Simulation summary

Calculations on La3Ir8In in R3m with r2SCAN yield a worst-axis ρ_0λ of 17.1 ×10⁻¹⁶ Ω m².
With r²SCAN+U, we obtain for the calcium lanthanum nickel oxide CaLaNiO4 in #107 a worst-axis ρ_0λ of 344 ×10⁻¹⁶ Ω m² and a transport spin polarization of 100 %.